DFT results

| Compound | Space group | Method | PBEsol high-frequency dielectric constant |
|---|---|---|---|
| trigonal Au₃GdO₆ | P-3m1 | PBEsol, on the structure from r2SCAN | 6.54 |
| orthorhombic Ta₂SnCoO₈ | Cmmm | PBEsol, on the structure from r2SCAN+U | 6.35 |